Computed values

Calculations on the gas-phase proton-transfer reaction Al(CH₃)₂Cl + PH₃ → Al(CH₃)₂(PH₂) + HCl with ωB97X-D3(BJ) yield a singlet TS entropy relative to isolated reactants (T = 298 K, p = 1 bar) of -153.0 J/(mol K) and a ZPVE term in the enthalpy barrier for the singlet channel with respect to infinitely separated reactants of -2.3 kJ mol⁻¹. With ωB97X-D3(BJ), we obtain for the gas-phase ligand exchange Ti(N(CH3)2)2Cl2 + Si2H6 → TiH(N(CH3)2)Cl2 + CH3N(CH3)SiH2SiH3 a singlet TS entropy relative to isolated reactants (T = 298 K, p = 1 bar) of -199.3 J/(mol K) and a ZPVE term in the enthalpy barrier for the singlet channel with respect to infinitely separated reactants of 10.4 kJ mol⁻¹. With ωB97X-D3(BJ) (ωB97X-V for some structures), we obtain for gas-phase abstraction from CoH(PF₃)₄ by atomic chlorine to form Co(PF₃)₄ and HCl an entropy of the doublet transition state relative to the separated reactants at 298 K and 1 bar of -91.5 J/(mol K) and a ZPE contribution to ΔH‡ relative to the separated reactants on the doublet surface of -7.8 kJ mol⁻¹. Calculations on the gas-phase proton-transfer reaction Ti(CH₃O)₂I₂ + CH₃OH → Ti(CH₃O)₃I + HI with ωB97X-D3(BJ) yield a singlet TS entropy relative to isolated reactants (T = 298 K, p = 1 bar) of -165.1 J/(mol K) and a ZPVE term in the enthalpy barrier for the singlet channel with respect to infinitely separated reactants of -11.5 kJ mol⁻¹. Calculations on the gas-phase abstraction Co(Me-amd)2 + CH3 → Co(CH3NC(CH2)NCH3)(Me-amd) + CH4 (Me-amd: N,N'-dimethylacetamidinate) with ωB97X-D3(BJ) yield an activation entropy at 298 K and 1 bar (from separated reactants, quintet path) of -129.1 J/(mol K) and a zero-point contribution to the activation enthalpy (from separated reactants, quintet path) of -2.2 kJ/mol. With ωB97X-D3(BJ), we obtain for the gas-phase proton-transfer reaction SiBr₂(OCH₃)₂ + CH₃OH → SiBr(OCH₃)₃ + HBr a singlet TS entropy relative to isolated reactants (T = 298 K, p = 1 bar) of -178.3 J/(mol K) and a ZPVE term in the enthalpy barrier for the singlet channel with respect to infinitely separated reactants of 6.1 kJ mol⁻¹. Calculations on the gas-phase proton-transfer reaction Si(NH₂)₃(OCH₃) + NH₃ → Si(NH₂)₄ + CH₃OH with ωB97X-D3(BJ) yield a singlet TS entropy relative to isolated reactants (T = 298 K, p = 1 bar) of -172.5 J/(mol K) and a ZPVE term in the enthalpy barrier for the singlet channel with respect to infinitely separated reactants of 3.1 kJ mol⁻¹. Calculations on the addition reaction RuOF₄ + HF → Ru(OH)F₅ in the gas phase with ωB97X-D3(BJ) (remark: spin-contaminated) yield a ΔS‡(298 K, 1 bar) from separated reactants on the triplet surface of -124.4 J/(mol K) and a ZPE term in the triplet-channel enthalpy barrier referenced to infinitely separated reactants of -5.8 kJ mol⁻¹. Calculations on the gas-phase proton-transfer reaction ReCl₅ + CH₃OH → Re(CH₃O)Cl₄ + HCl with ωB97X-D3(BJ) yield a ΔS‡(298 K, 1 bar) from separated reactants on the triplet surface of -160.6 J/(mol K) and a ZPE term in the triplet-channel enthalpy barrier referenced to infinitely separated reactants of -8.4 kJ mol⁻¹. Calculations on the bimolecular oxidative-addition reaction between CoCl₂(g) and CH₃CH₂I(g) producing Co(C₂H₅)Cl₂I(g) with ωB97X-D3(BJ) yield a TS entropy relative to separated reactants at 298 K and 1 bar, quartet path of -145.5 J/(mol K) and a ΔZPE‡, quartet, vs. separated reactants of -2.4 kJ mol⁻¹. With ωB97X-D3(BJ), we obtain for the gas-phase protolysis Sc(Me-amd)Cp2 + HCl → Sc(Me-amd)CpCl + CpH (Me-amd: N,N'-dimethylacetamidinate) a singlet TS entropy relative to isolated reactants (T = 298 K, p = 1 bar) of -159.5 J/(mol K) and a ZPVE term in the enthalpy barrier for the singlet channel with respect to infinitely separated reactants of 0.0 kJ mol⁻¹. With ωB97X-D3(BJ), we obtain for the gas-phase protonolysis Al(CH₃CH(CH₃)O)(CH₃)₂ + N₂H₄ → Al(CH₃CH(CH₃)O)(NH₂NH)(CH₃) + CH₄ a singlet TS entropy relative to isolated reactants (T = 298 K, p = 1 bar) of -185.2 J/(mol K) and a ZPVE term in the enthalpy barrier for the singlet channel with respect to infinitely separated reactants of -4.5 kJ mol⁻¹. Calculations on the gas-phase oxidative addition Pt(CH3)2(cod) + Cl2 → Pt(CH3)2(cod)Cl2 (cod: 1,5-cyclooctadiene) with ωB97X-D3(BJ) yield a singlet TS entropy relative to isolated reactants (T = 298 K, p = 1 bar) of -150.0 J/(mol K) and a ZPVE term in the enthalpy barrier for the singlet channel with respect to infinitely separated reactants of 2.5 kJ mol⁻¹. Calculations on the gas-phase proton-transfer reaction HfI₄ + CH₃CH₂OH → Hf(CH₃CH₂O)I₃ + HI with ωB97X-D3(BJ) yield a singlet TS entropy relative to isolated reactants (T = 298 K, p = 1 bar) of -153.8 J/(mol K) and a ZPVE term in the enthalpy barrier for the singlet channel with respect to infinitely separated reactants of -13.1 kJ mol⁻¹. With ωB97X-D3(BJ), we obtain for the gas-phase abstraction Ru(PhEt)(chd) + F → Ru(cyclo[C(CH2CH2)CHCHCHCHCH])(chd) + HF (PhEt: ethylbenzene, chd: 1,3-cyclohexadiene) an entropy of the doublet transition state relative to the separated reactants at 298 K and 1 bar of -137.2 J/(mol K) and a ZPE contribution to ΔH‡ relative to the separated reactants on the doublet surface of -10.6 kJ mol⁻¹. With PBE0-D3(BJ), we obtain for the gas-phase reaction Nb((CH3)3CN)(N(CH3)2)3 → NbH((CH3)3CN)(N(CH3)2)2 + CH3NCH2 (remark: the same calculation in ωB97M-V missed its lab check on main-group barriers; the saddle lies below the separated products) a ΔS‡(298 K, 1 bar), single step of -15 J/(mol K). Calculations on the ligand-exchange pathway from MoO₂F₂ + SiH(CH₃)₃ to MoH(O)₂F + SiF(CH₃)₃ in the gas phase with ωB97X-D3(BJ) yield a singlet TS entropy relative to isolated reactants (T = 298 K, p = 1 bar) of -167.1 J/(mol K) and a ZPVE term in the enthalpy barrier for the singlet channel with respect to infinitely separated reactants of 3.7 kJ mol⁻¹. With PBE0-D3(BJ), we obtain for the gas-phase reaction Pt(CH3)3Cp → Pt(CH3)Cp + C2H6 (remark: the same calculation in ωB97M-V missed its lab check on main-group barriers) a ΔS‡(298 K, 1 bar), single step of -11 J/(mol K). With ωB97X-D3(BJ), we obtain for the gas-phase protolysis Ru(MeCp)2 + HI → Ru(MeCp)I + MeCpH (MeCpH: 1-methylcyclopentadiene) a singlet TS entropy relative to isolated reactants (T = 298 K, p = 1 bar) of -140.9 J/(mol K) and a ZPVE term in the enthalpy barrier for the singlet channel with respect to infinitely separated reactants of 12.4 kJ mol⁻¹. With ωB97X-D3(BJ), we obtain for the gas-phase protolysis MoO2F2 + H2O2 → MoO2(OOH)F + HF a singlet TS entropy relative to isolated reactants (T = 298 K, p = 1 bar) of -169.3 J/(mol K) and a ZPVE term in the enthalpy barrier for the singlet channel with respect to infinitely separated reactants of -2.3 kJ mol⁻¹. Calculations on the gas-phase ligand exchange MoH2(EtCp)2 + AlH3 → MoH3(EtCp) + AlH2(EtCp) with ωB97X-D3(BJ) yield a ΔS‡(298 K, 1 bar) from separated reactants on the triplet surface of -139.3 J/(mol K) and a ZPE term in the triplet-channel enthalpy barrier referenced to infinitely separated reactants of 3.6 kJ mol⁻¹.